{"formula": "pseudomorphic Os film on Ti(0001)", "xc": "PBEsol", "remark": "the same calculation in r2SCAN+rVV10 missed its lab check on wetting; the slab's magnetism may be an artefact; includes a change of the substrate itself", "ΔE per atom for adding monolayer 1 from unstrained bulk metal (< 0 for wetting) [eV]": 0.02, "layer 2 addition energy per atom, relative to the equilibrium bulk metal [eV]": 0.92, "difference in surface energy between the 1 ML-covered and clean substrate, film atoms referenced to the bulk metal [J/m²]": 0.04, "binding energy per atom of the first monolayer relative to free atoms (positive = bound) [eV]": 9.44, "E_buried − E_overlayer per film atom, for the first monolayer under the top substrate layer [eV]": -0.39}
{"formula": "pseudomorphic Os on bare cubic TaN(100)", "xc": "RPBE", "remark": "the same calculation in r2SCAN+rVV10 missed its lab check on wetting; depends on the slab's thickness, as the crystal is unstable; includes a change of the substrate itself; a soft, vacancy-free slab, unlike the real crystal; the slab's layers can slide, which moves energies by 0.2 eV", "ΔE per atom for adding monolayer 1 from unstrained bulk metal (< 0 for wetting) [eV]": 1.64, "difference in surface energy between the 1 ML-covered and clean substrate, film atoms referenced to the bulk metal [J/m²]": 2.73, "binding energy per atom of the first monolayer relative to free atoms (positive = bound) [eV]": 5.96}
{"formula": "pseudomorphic Re film on Mo(100)", "xc": "PBEsol", "remark": "the same calculation in r2SCAN+rVV10 missed its lab check on wetting", "ΔE per atom for adding monolayer 1 from unstrained bulk metal (< 0 for wetting) [eV]": 0.13, "layer 2 addition energy per atom, relative to the equilibrium bulk metal [eV]": 0.26, "layer 3 addition energy per atom, relative to the equilibrium bulk metal [eV]": 0.33, "difference in surface energy between the 1 ML-covered and clean substrate, film atoms referenced to the bulk metal [J/m²]": 0.21, "binding energy per atom of the first monolayer relative to free atoms (positive = bound) [eV]": 8.66, "E_buried − E_overlayer per film atom, for the first monolayer under the top substrate layer [eV]": -0.12}
{"formula": "pseudomorphic Re on Pt(111)", "xc": "RPBE", "remark": "the same calculation in r2SCAN+rVV10 missed its lab check on wetting", "ΔE per atom for adding monolayer 1 from unstrained bulk metal (< 0 for wetting) [eV]": 0.63, "layer 2 addition energy per atom, relative to the equilibrium bulk metal [eV]": -0.40, "layer 3 addition energy per atom, relative to the equilibrium bulk metal [eV]": 0.10, "difference in surface energy between the 1 ML-covered and clean substrate, film atoms referenced to the bulk metal [J/m²]": 1.47, "binding energy per atom of the first monolayer relative to free atoms (positive = bound) [eV]": 6.41, "E_buried − E_overlayer per film atom, for the first monolayer under the top substrate layer [eV]": -0.93}
{"formula": "pseudomorphic Re film on Fe(100)", "xc": "RPBE", "remark": "the same calculation in r2SCAN+rVV10 missed its lab check on wetting", "ΔE per atom for adding monolayer 1 from unstrained bulk metal (< 0 for wetting) [eV]": 0.65, "layer 2 addition energy per atom, relative to the equilibrium bulk metal [eV]": 0.13, "layer 3 addition energy per atom, relative to the equilibrium bulk metal [eV]": 0.13, "difference in surface energy between the 1 ML-covered and clean substrate, film atoms referenced to the bulk metal [J/m²]": 1.28, "binding energy per atom of the first monolayer relative to free atoms (positive = bound) [eV]": 6.39, "E_buried − E_overlayer per film atom, for the first monolayer under the top substrate layer [eV]": -0.38}
{"formula": "pseudomorphic Ta film on Pd(110)", "xc": "rev-vdW-DF2", "remark": "the same calculation in r2SCAN+rVV10 missed its lab check on wetting", "ΔE per atom for adding monolayer 1 from unstrained bulk metal (< 0 for wetting) [eV]": 0.00, "layer 2 addition energy per atom, relative to the equilibrium bulk metal [eV]": 0.10, "layer 3 addition energy per atom, relative to the equilibrium bulk metal [eV]": 0.06, "difference in surface energy between the 1 ML-covered and clean substrate, film atoms referenced to the bulk metal [J/m²]": -0.01, "binding energy per atom of the first monolayer relative to free atoms (positive = bound) [eV]": 8.26, "E_buried − E_overlayer per film atom, for the first monolayer under the top substrate layer [eV]": -1.30}
{"formula": "pseudomorphic Pt film on Al(110)", "xc": "RPBE", "remark": "the same calculation in r2SCAN+rVV10 missed its lab check on wetting; the first layer mixes with or tears the substrate; includes a change of the substrate itself", "ΔE per atom for adding monolayer 1 from unstrained bulk metal (< 0 for wetting) [eV]": -2.08, "difference in surface energy between the 1 ML-covered and clean substrate, film atoms referenced to the bulk metal [J/m²]": -2.85, "binding energy per atom of the first monolayer relative to free atoms (positive = bound) [eV]": 6.91}
{"formula": "pseudomorphic Zr on Mg(0001)", "xc": "RPBE", "remark": "the same calculation in r2SCAN+rVV10 missed its lab check on wetting", "ΔE per atom for adding monolayer 1 from unstrained bulk metal (< 0 for wetting) [eV]": 0.71, "layer 2 addition energy per atom, relative to the equilibrium bulk metal [eV]": -0.14, "layer 3 addition energy per atom, relative to the equilibrium bulk metal [eV]": 0.03, "difference in surface energy between the 1 ML-covered and clean substrate, film atoms referenced to the bulk metal [J/m²]": 1.25, "binding energy per atom of the first monolayer relative to free atoms (positive = bound) [eV]": 4.95, "E_buried − E_overlayer per film atom, for the first monolayer under the top substrate layer [eV]": -0.41}
{"formula": "pseudomorphic Re on V(100)", "xc": "PBEsol", "remark": "the same calculation in r2SCAN+rVV10 missed its lab check on wetting", "ΔE per atom for adding monolayer 1 from unstrained bulk metal (< 0 for wetting) [eV]": 0.15, "layer 2 addition energy per atom, relative to the equilibrium bulk metal [eV]": 0.03, "layer 3 addition energy per atom, relative to the equilibrium bulk metal [eV]": 0.21, "difference in surface energy between the 1 ML-covered and clean substrate, film atoms referenced to the bulk metal [J/m²]": 0.28, "binding energy per atom of the first monolayer relative to free atoms (positive = bound) [eV]": 8.63, "E_buried − E_overlayer per film atom, for the first monolayer under the top substrate layer [eV]": -0.72}
{"formula": "pseudomorphic Ru film on Mo(110)", "xc": "PBEsol", "remark": "the same calculation in r2SCAN+rVV10 missed its lab check on wetting", "ΔE per atom for adding monolayer 1 from unstrained bulk metal (< 0 for wetting) [eV]": 0.02, "layer 2 addition energy per atom, relative to the equilibrium bulk metal [eV]": 0.54, "layer 3 addition energy per atom, relative to the equilibrium bulk metal [eV]": 0.32, "difference in surface energy between the 1 ML-covered and clean substrate, film atoms referenced to the bulk metal [J/m²]": 0.06, "binding energy per atom of the first monolayer relative to free atoms (positive = bound) [eV]": 7.74, "E_buried − E_overlayer per film atom, for the first monolayer under the top substrate layer [eV]": 0.43}
{"formula": "pseudomorphic Ti film on Pd(100)", "xc": "r2SCAN+rVV10", "remark": "this method missed its lab check on wetting; the slab's magnetism may be an artefact", "ΔE per atom for adding monolayer 1 from unstrained bulk metal (< 0 for wetting) [eV]": -0.54, "layer 2 addition energy per atom, relative to the equilibrium bulk metal [eV]": -0.27, "layer 3 addition energy per atom, relative to the equilibrium bulk metal [eV]": 0.11, "difference in surface energy between the 1 ML-covered and clean substrate, film atoms referenced to the bulk metal [J/m²]": -1.14, "binding energy per atom of the first monolayer relative to free atoms (positive = bound) [eV]": 5.41, "E_buried − E_overlayer per film atom, for the first monolayer under the top substrate layer [eV]": -1.31}
{"formula": "pseudomorphic Co on Ni(100)", "xc": "PBEsol", "remark": "the same calculation in r2SCAN+rVV10 missed its lab check on wetting", "ΔE per atom for adding monolayer 1 from unstrained bulk metal (< 0 for wetting) [eV]": 0.15, "difference in surface energy between the 1 ML-covered and clean substrate, film atoms referenced to the bulk metal [J/m²]": 0.40, "binding energy per atom of the first monolayer relative to free atoms (positive = bound) [eV]": 5.67, "E_buried − E_overlayer per film atom, for the first monolayer under the top substrate layer [eV]": -0.21}
{"formula": "pseudomorphic Rh on Cu(100)", "xc": "RPBE", "remark": "the same calculation in r2SCAN+rVV10 missed its lab check on wetting; a stack has a lower form in a 2×2 cell", "ΔE per atom for adding monolayer 1 from unstrained bulk metal (< 0 for wetting) [eV]": 0.46, "layer 2 addition energy per atom, relative to the equilibrium bulk metal [eV]": 0.14, "difference in surface energy between the 1 ML-covered and clean substrate, film atoms referenced to the bulk metal [J/m²]": 1.08, "binding energy per atom of the first monolayer relative to free atoms (positive = bound) [eV]": 4.53, "E_buried − E_overlayer per film atom, for the first monolayer under the top substrate layer [eV]": -0.19}
{"formula": "pseudomorphic Os film on Pd(111)", "xc": "PBEsol", "remark": "the same calculation in r2SCAN+rVV10 missed its lab check on wetting", "ΔE per atom for adding monolayer 1 from unstrained bulk metal (< 0 for wetting) [eV]": 1.03, "layer 2 addition energy per atom, relative to the equilibrium bulk metal [eV]": -0.29, "layer 3 addition energy per atom, relative to the equilibrium bulk metal [eV]": -0.01, "difference in surface energy between the 1 ML-covered and clean substrate, film atoms referenced to the bulk metal [J/m²]": 2.53, "binding energy per atom of the first monolayer relative to free atoms (positive = bound) [eV]": 8.43, "E_buried − E_overlayer per film atom, for the first monolayer under the top substrate layer [eV]": -0.62}
{"formula": "pseudomorphic Re film on Ir(100)", "xc": "rev-vdW-DF2", "remark": "the same calculation in r2SCAN+rVV10 missed its lab check on wetting", "ΔE per atom for adding monolayer 1 from unstrained bulk metal (< 0 for wetting) [eV]": 0.35, "layer 2 addition energy per atom, relative to the equilibrium bulk metal [eV]": -0.03, "layer 3 addition energy per atom, relative to the equilibrium bulk metal [eV]": -0.03, "difference in surface energy between the 1 ML-covered and clean substrate, film atoms referenced to the bulk metal [J/m²]": 0.76, "binding energy per atom of the first monolayer relative to free atoms (positive = bound) [eV]": 7.73, "E_buried − E_overlayer per film atom, for the first monolayer under the top substrate layer [eV]": -0.98}
{"formula": "pseudomorphic W film on Fe(100)", "xc": "rev-vdW-DF2", "remark": "the same calculation in r2SCAN+rVV10 missed its lab check on wetting", "ΔE per atom for adding monolayer 1 from unstrained bulk metal (< 0 for wetting) [eV]": 0.63, "layer 2 addition energy per atom, relative to the equilibrium bulk metal [eV]": 0.36, "layer 3 addition energy per atom, relative to the equilibrium bulk metal [eV]": 0.49, "difference in surface energy between the 1 ML-covered and clean substrate, film atoms referenced to the bulk metal [J/m²]": 1.27, "binding energy per atom of the first monolayer relative to free atoms (positive = bound) [eV]": 8.10, "E_buried − E_overlayer per film atom, for the first monolayer under the top substrate layer [eV]": -0.21}
{"formula": "pseudomorphic Ti film on Ag(110)", "xc": "RPBE", "remark": "the same calculation in r2SCAN+rVV10 missed its lab check on wetting", "ΔE per atom for adding monolayer 1 from unstrained bulk metal (< 0 for wetting) [eV]": 1.17, "layer 2 addition energy per atom, relative to the equilibrium bulk metal [eV]": 0.12, "layer 3 addition energy per atom, relative to the equilibrium bulk metal [eV]": -0.31, "difference in surface energy between the 1 ML-covered and clean substrate, film atoms referenced to the bulk metal [J/m²]": 1.50, "binding energy per atom of the first monolayer relative to free atoms (positive = bound) [eV]": 3.64, "E_buried − E_overlayer per film atom, for the first monolayer under the top substrate layer [eV]": -0.60}
{"formula": "pseudomorphic Zn film on Cu(111)", "xc": "PBEsol", "remark": "the same calculation in r2SCAN+rVV10 missed its lab check on wetting", "ΔE per atom for adding monolayer 1 from unstrained bulk metal (< 0 for wetting) [eV]": -0.36, "layer 2 addition energy per atom, relative to the equilibrium bulk metal [eV]": -0.08, "layer 3 addition energy per atom, relative to the equilibrium bulk metal [eV]": 0.04, "difference in surface energy between the 1 ML-covered and clean substrate, film atoms referenced to the bulk metal [J/m²]": -1.05, "binding energy per atom of the first monolayer relative to free atoms (positive = bound) [eV]": 1.94, "E_buried − E_overlayer per film atom, for the first monolayer under the top substrate layer [eV]": 0.30}
{"formula": "pseudomorphic Ag on bare cubic TaN(100)", "xc": "PBEsol", "remark": "the same calculation in r2SCAN+rVV10 missed its lab check on wetting; depends on the slab's thickness, as the crystal is unstable; a soft, vacancy-free slab, unlike the real crystal; the slab's layers can slide, which moves energies by 0.2 eV", "ΔE per atom for adding monolayer 1 from unstrained bulk metal (< 0 for wetting) [eV]": 0.53, "layer 2 addition energy per atom, relative to the equilibrium bulk metal [eV]": 0.00, "difference in surface energy between the 1 ML-covered and clean substrate, film atoms referenced to the bulk metal [J/m²]": 0.89, "binding energy per atom of the first monolayer relative to free atoms (positive = bound) [eV]": 2.56}
{"formula": "pseudomorphic Ti on Pt(110)", "xc": "PBEsol", "remark": "the same calculation in r2SCAN+rVV10 missed its lab check on wetting", "ΔE per atom for adding monolayer 1 from unstrained bulk metal (< 0 for wetting) [eV]": -1.94, "layer 2 addition energy per atom, relative to the equilibrium bulk metal [eV]": 0.40, "layer 3 addition energy per atom, relative to the equilibrium bulk metal [eV]": -0.29, "difference in surface energy between the 1 ML-covered and clean substrate, film atoms referenced to the bulk metal [J/m²]": -2.87, "binding energy per atom of the first monolayer relative to free atoms (positive = bound) [eV]": 7.76, "E_buried − E_overlayer per film atom, for the first monolayer under the top substrate layer [eV]": -0.71}
{"formula": "pseudomorphic Zn on Al(111)", "xc": "PBEsol", "remark": "the same calculation in r2SCAN+rVV10 missed its lab check on wetting", "ΔE per atom for adding monolayer 1 from unstrained bulk metal (< 0 for wetting) [eV]": -0.01, "layer 2 addition energy per atom, relative to the equilibrium bulk metal [eV]": 0.05, "layer 3 addition energy per atom, relative to the equilibrium bulk metal [eV]": 0.02, "difference in surface energy between the 1 ML-covered and clean substrate, film atoms referenced to the bulk metal [J/m²]": -0.03, "binding energy per atom of the first monolayer relative to free atoms (positive = bound) [eV]": 1.59, "E_buried − E_overlayer per film atom, for the first monolayer under the top substrate layer [eV]": 0.06}
{"formula": "pseudomorphic Co film on Os(0001)", "xc": "rev-vdW-DF2", "remark": "the same calculation in r2SCAN+rVV10 missed its lab check on wetting", "ΔE per atom for adding monolayer 1 from unstrained bulk metal (< 0 for wetting) [eV]": 0.00, "layer 2 addition energy per atom, relative to the equilibrium bulk metal [eV]": 0.15, "layer 3 addition energy per atom, relative to the equilibrium bulk metal [eV]": 0.27, "difference in surface energy between the 1 ML-covered and clean substrate, film atoms referenced to the bulk metal [J/m²]": -0.01, "binding energy per atom of the first monolayer relative to free atoms (positive = bound) [eV]": 5.17, "E_buried − E_overlayer per film atom, for the first monolayer under the top substrate layer [eV]": 0.42}
{"formula": "pseudomorphic Os on W(100)", "xc": "rev-vdW-DF2", "remark": "the same calculation in r2SCAN+rVV10 missed its lab check on wetting", "ΔE per atom for adding monolayer 1 from unstrained bulk metal (< 0 for wetting) [eV]": -0.44, "layer 2 addition energy per atom, relative to the equilibrium bulk metal [eV]": 1.19, "layer 3 addition energy per atom, relative to the equilibrium bulk metal [eV]": 0.76, "difference in surface energy between the 1 ML-covered and clean substrate, film atoms referenced to the bulk metal [J/m²]": -0.70, "binding energy per atom of the first monolayer relative to free atoms (positive = bound) [eV]": 9.15, "E_buried − E_overlayer per film atom, for the first monolayer under the top substrate layer [eV]": 0.87}
{"formula": "pseudomorphic Ru film on Ni(111)", "xc": "RPBE", "remark": "the same calculation in r2SCAN+rVV10 missed its lab check on wetting; the program warned about an electronic state", "ΔE per atom for adding monolayer 1 from unstrained bulk metal (< 0 for wetting) [eV]": 0.65, "layer 2 addition energy per atom, relative to the equilibrium bulk metal [eV]": 0.47, "difference in surface energy between the 1 ML-covered and clean substrate, film atoms referenced to the bulk metal [J/m²]": 1.90, "binding energy per atom of the first monolayer relative to free atoms (positive = bound) [eV]": 5.33, "E_buried − E_overlayer per film atom, for the first monolayer under the top substrate layer [eV]": -0.03}
{"formula": "pseudomorphic Re film on Nb(100)", "xc": "r2SCAN+rVV10", "remark": "this method missed its lab check on wetting", "ΔE per atom for adding monolayer 1 from unstrained bulk metal (< 0 for wetting) [eV]": 0.50, "layer 2 addition energy per atom, relative to the equilibrium bulk metal [eV]": 0.33, "layer 3 addition energy per atom, relative to the equilibrium bulk metal [eV]": 0.15, "difference in surface energy between the 1 ML-covered and clean substrate, film atoms referenced to the bulk metal [J/m²]": 0.73, "binding energy per atom of the first monolayer relative to free atoms (positive = bound) [eV]": 7.46, "E_buried − E_overlayer per film atom, for the first monolayer under the top substrate layer [eV]": -0.90}
{"formula": "pseudomorphic Ag film on Au(110)", "xc": "r2SCAN+rVV10", "remark": "this method missed its lab check on wetting", "ΔE per atom for adding monolayer 1 from unstrained bulk metal (< 0 for wetting) [eV]": -0.16, "layer 2 addition energy per atom, relative to the equilibrium bulk metal [eV]": 0.03, "layer 3 addition energy per atom, relative to the equilibrium bulk metal [eV]": -0.05, "difference in surface energy between the 1 ML-covered and clean substrate, film atoms referenced to the bulk metal [J/m²]": -0.22, "binding energy per atom of the first monolayer relative to free atoms (positive = bound) [eV]": 3.33, "E_buried − E_overlayer per film atom, for the first monolayer under the top substrate layer [eV]": -0.01}
{"formula": "pseudomorphic Cu film on Pt(111)", "xc": "rev-vdW-DF2", "remark": "the same calculation in r2SCAN+rVV10 missed its lab check on wetting", "ΔE per atom for adding monolayer 1 from unstrained bulk metal (< 0 for wetting) [eV]": -0.13, "layer 2 addition energy per atom, relative to the equilibrium bulk metal [eV]": 0.03, "layer 3 addition energy per atom, relative to the equilibrium bulk metal [eV]": 0.12, "difference in surface energy between the 1 ML-covered and clean substrate, film atoms referenced to the bulk metal [J/m²]": -0.30, "binding energy per atom of the first monolayer relative to free atoms (positive = bound) [eV]": 3.73, "E_buried − E_overlayer per film atom, for the first monolayer under the top substrate layer [eV]": -0.30}
{"formula": "pseudomorphic Ag on Re(0001)", "xc": "PBEsol", "remark": "the same calculation in r2SCAN+rVV10 missed its lab check on wetting", "ΔE per atom for adding monolayer 1 from unstrained bulk metal (< 0 for wetting) [eV]": -0.28, "layer 2 addition energy per atom, relative to the equilibrium bulk metal [eV]": -0.01, "layer 3 addition energy per atom, relative to the equilibrium bulk metal [eV]": 0.01, "difference in surface energy between the 1 ML-covered and clean substrate, film atoms referenced to the bulk metal [J/m²]": -0.67, "binding energy per atom of the first monolayer relative to free atoms (positive = bound) [eV]": 3.36, "E_buried − E_overlayer per film atom, for the first monolayer under the top substrate layer [eV]": 1.65}
{"formula": "pseudomorphic Nb film on Au(100)", "xc": "PBEsol", "remark": "the same calculation in r2SCAN+rVV10 missed its lab check on wetting", "ΔE per atom for adding monolayer 1 from unstrained bulk metal (< 0 for wetting) [eV]": 0.81, "layer 2 addition energy per atom, relative to the equilibrium bulk metal [eV]": -0.27, "layer 3 addition energy per atom, relative to the equilibrium bulk metal [eV]": 0.31, "difference in surface energy between the 1 ML-covered and clean substrate, film atoms referenced to the bulk metal [J/m²]": 1.57, "E_buried − E_overlayer per film atom, for the first monolayer under the top substrate layer [eV]": -1.27}
{"formula": "pseudomorphic Ti film on Ir(100)", "xc": "RPBE", "remark": "the same calculation in r2SCAN+rVV10 missed its lab check on wetting", "ΔE per atom for adding monolayer 1 from unstrained bulk metal (< 0 for wetting) [eV]": -0.96, "layer 2 addition energy per atom, relative to the equilibrium bulk metal [eV]": 0.00, "layer 3 addition energy per atom, relative to the equilibrium bulk metal [eV]": 0.00, "difference in surface energy between the 1 ML-covered and clean substrate, film atoms referenced to the bulk metal [J/m²]": -2.03, "binding energy per atom of the first monolayer relative to free atoms (positive = bound) [eV]": 5.77, "E_buried − E_overlayer per film atom, for the first monolayer under the top substrate layer [eV]": -0.94}
{"formula": "pseudomorphic V on fcc Co(100)", "xc": "r2SCAN+rVV10", "remark": "this method missed its lab check on wetting; the program warned about an electronic state", "ΔE per atom for adding monolayer 1 from unstrained bulk metal (< 0 for wetting) [eV]": 0.30, "layer 2 addition energy per atom, relative to the equilibrium bulk metal [eV]": -0.19, "difference in surface energy between the 1 ML-covered and clean substrate, film atoms referenced to the bulk metal [J/m²]": 0.79, "binding energy per atom of the first monolayer relative to free atoms (positive = bound) [eV]": 4.61, "E_buried − E_overlayer per film atom, for the first monolayer under the top substrate layer [eV]": -0.26}
{"formula": "pseudomorphic Co film on Ag(110)", "xc": "r2SCAN+rVV10", "remark": "this method missed its lab check on wetting; the reference is hcp Co, though this method puts fcc lower", "ΔE per atom for adding monolayer 1 from unstrained bulk metal (< 0 for wetting) [eV]": 1.29, "difference in surface energy between the 1 ML-covered and clean substrate, film atoms referenced to the bulk metal [J/m²]": 1.75}